First-principles data

Calculations on H trapped at a vacancy of V in V2N (P-31m) with PBEsol on rescaled r2SCAN geometries (remark: not checked against measurements) yield a log10 of the vacancy-to-host-atom ratio at which half of the hydrogen is trapped at 100 °C of -3.1, a log10 of the vacancy-to-host-atom ratio at which half of the hydrogen is trapped at 400 °C of -2.1 and a log10 of the vacancy-to-host-atom ratio at which half of the hydrogen is trapped at 800 °C of -1.6.

With r2SCAN, we obtain for the V_B–H complex in TiB₂ (No. 191) (remark: not checked against measurements) a log10 of the vacancy-to-host-atom ratio at which half of the hydrogen is trapped at 100 °C of -24.8, a log10 of the vacancy-to-host-atom ratio at which half of the hydrogen is trapped at 400 °C of -14.2 and a log10 of the vacancy-to-host-atom ratio at which half of the hydrogen is trapped at 800 °C of -9.2.

With PBEsol on rescaled r2SCAN geometries, we obtain for the V_Ti–H complex in Ti₂AlN (No. 194) (remark: not checked against measurements) a log10 of the vacancy-to-host-atom ratio at which half of the hydrogen is trapped at 100 °C of -4.7, a log10 of the vacancy-to-host-atom ratio at which half of the hydrogen is trapped at 400 °C of -2.8 and a log10 of the vacancy-to-host-atom ratio at which half of the hydrogen is trapped at 800 °C of -1.9.

With r2SCAN, we obtain for H trapped at a vacancy in Pd (Fm-3m) (remark: not checked against measurements; run without spin, though r2SCAN would give the crystal moments) a log10 of the vacancy-to-host-atom ratio at which half of the hydrogen is trapped at 100 °C of -2.3, a log10 of the vacancy-to-host-atom ratio at which half of the hydrogen is trapped at 400 °C of -1.1 and a log10 of the vacancy-to-host-atom ratio at which half of the hydrogen is trapped at 800 °C of -0.5.

With RPBE on rescaled r2SCAN geometries, we obtain for the V_Ni–H complex in Ni₃Al (No. 221) (remark: not checked against measurements; run without spin, though r2SCAN would give the crystal moments) a log10 of the vacancy-to-host-atom ratio at which half of the hydrogen is trapped at 100 °C of -3.8, a log10 of the vacancy-to-host-atom ratio at which half of the hydrogen is trapped at 400 °C of -2.5 and a log10 of the vacancy-to-host-atom ratio at which half of the hydrogen is trapped at 800 °C of -1.9.

With r2SCAN+rVV10 on rescaled r2SCAN geometries, we obtain for the V_C–H complex in WC (No. 187) (remark: not checked against measurements) a log10 of the vacancy-to-host-atom ratio at which half of the hydrogen is trapped at 100 °C of -6.3, a log10 of the vacancy-to-host-atom ratio at which half of the hydrogen is trapped at 400 °C of -3.8 and a log10 of the vacancy-to-host-atom ratio at which half of the hydrogen is trapped at 800 °C of -2.8.

With r2SCAN+rVV10 on rescaled r2SCAN geometries, we obtain for the bound vacancy–hydrogen pair in Re (No. 194) (remark: not checked against measurements) a log10 of the vacancy-to-host-atom ratio at which half of the hydrogen is trapped at 100 °C of -5.5, a log10 of the vacancy-to-host-atom ratio at which half of the hydrogen is trapped at 400 °C of -3.1 and a log10 of the vacancy-to-host-atom ratio at which half of the hydrogen is trapped at 800 °C of -2.0.

Calculations on H trapped at a vacancy of Mo in MoC (P-6m2) with r2SCAN (remark: not checked against measurements) yield a log10 of the vacancy-to-host-atom ratio at which half of the hydrogen is trapped at 100 °C of -13.8, a log10 of the vacancy-to-host-atom ratio at which half of the hydrogen is trapped at 400 °C of -8.1 and a log10 of the vacancy-to-host-atom ratio at which half of the hydrogen is trapped at 800 °C of -5.5.

With PBEsol on rescaled r2SCAN geometries, we obtain for the V_Al–H complex in TiAlN₂ (No. 141) (remark: not checked against measurements; the lone vacancy reconstructs, with one Ti atom moved from its own site to a site of Al) a log10 of the vacancy-to-host-atom ratio at which half of the hydrogen is trapped at 100 °C of -30.0, a log10 of the vacancy-to-host-atom ratio at which half of the hydrogen is trapped at 400 °C of -16.6 and a log10 of the vacancy-to-host-atom ratio at which half of the hydrogen is trapped at 800 °C of -10.4.

Calculations on the V_N–H complex in ZrN (No. 225) with r2SCAN+rVV10 on rescaled r2SCAN geometries (remark: not checked against measurements) yield a log10 of the vacancy-to-host-atom ratio at which half of the hydrogen is trapped at 100 °C of -27.2, a log10 of the vacancy-to-host-atom ratio at which half of the hydrogen is trapped at 400 °C of -15.3 and a log10 of the vacancy-to-host-atom ratio at which half of the hydrogen is trapped at 800 °C of -9.8.

With r2SCAN+rVV10 on rescaled r2SCAN geometries, we obtain for the V_Ti–H complex in Ti₂CN (No. 141) (remark: not checked against measurements) a log10 of the vacancy-to-host-atom ratio at which half of the hydrogen is trapped at 100 °C of -27.0, a log10 of the vacancy-to-host-atom ratio at which half of the hydrogen is trapped at 400 °C of -15.1 and a log10 of the vacancy-to-host-atom ratio at which half of the hydrogen is trapped at 800 °C of -9.6.

Calculations on H trapped at a vacancy in V (Im-3m) with PBEsol on rescaled r2SCAN geometries (remark: not checked against measurements; run without spin, though r2SCAN would give the crystal moments) yield a log10 of the vacancy-to-host-atom ratio at which half of the hydrogen is trapped at 100 °C of -6.1, a log10 of the vacancy-to-host-atom ratio at which half of the hydrogen is trapped at 400 °C of -3.5 and a log10 of the vacancy-to-host-atom ratio at which half of the hydrogen is trapped at 800 °C of -2.3.

Calculations on the V_C–H complex in Mo₂C (No. 60) with RPBE on rescaled r2SCAN geometries (remark: not checked against measurements) yield a log10 of the vacancy-to-host-atom ratio at which half of the hydrogen is trapped at 100 °C of -8.2, a log10 of the vacancy-to-host-atom ratio at which half of the hydrogen is trapped at 400 °C of -4.7 and a log10 of the vacancy-to-host-atom ratio at which half of the hydrogen is trapped at 800 °C of -3.0.

Calculations on H trapped at a vacancy in Co (P63/mmc) (ferromagnetic) with r2SCAN on rescaled RPBE geometries (remark: not checked against measurements; this functional tends to overestimate metals' moments) yield a log10 of the vacancy-to-host-atom ratio at which half of the hydrogen is trapped at 100 °C of -3.9, a log10 of the vacancy-to-host-atom ratio at which half of the hydrogen is trapped at 400 °C of -2.6 and a log10 of the vacancy-to-host-atom ratio at which half of the hydrogen is trapped at 800 °C of -2.0.

Calculations on the V_Ir–H complex in IrAl (No. 221) with r2SCAN+rVV10 on rescaled r2SCAN geometries (remark: not checked against measurements; the real crystal is probably full of vacancies, unlike this ideal one) yield a log10 of the vacancy-to-host-atom ratio at which half of the hydrogen is trapped at 100 °C of -13.7, a log10 of the vacancy-to-host-atom ratio at which half of the hydrogen is trapped at 400 °C of -7.8 and a log10 of the vacancy-to-host-atom ratio at which half of the hydrogen is trapped at 800 °C of -5.1.

With PBEsol on rescaled r2SCAN geometries, we obtain for H trapped at a vacancy of N in NbN (P-6m2) (remark: not checked against measurements) a log10 of the vacancy-to-host-atom ratio at which half of the hydrogen is trapped at 100 °C of -11.9, a log10 of the vacancy-to-host-atom ratio at which half of the hydrogen is trapped at 400 °C of -6.9 and a log10 of the vacancy-to-host-atom ratio at which half of the hydrogen is trapped at 800 °C of -4.7.